Calculations on the (0 0 1) black orthorhombic CsPbI3 surface (8.8 Å film) with PBEsol yield an electron affinity of 3.10 eV.
With vdW-DF-C09, we obtain for D022 VAl3 in I4/mmm a density of states within about 0.4 eV of the Fermi level of 0.289 states/eV per atom.